Computed values

According to DFT-r2SCAN, the (110) surface of ThPdSi (thorium palladium silicide) (#109) has an E_vac − EF of 3.68 eV.

According to r²SCAN+rVV10, the (11-21) surface of SrPd3Cu2 (P6/mmm) has an E_vac − EF of 4.08 eV.

At the DFT-r2SCAN level, the intermetallic YNi₄In₆(100) surface (#121) (spin polarisation off) shows an E_vac − EF of 4.18 eV.

At the DFT-r2SCAN level, the intermetallic Ca₃Au₄Ga₄(121) surface (#71) shows an E_vac − EF of 3.68 eV.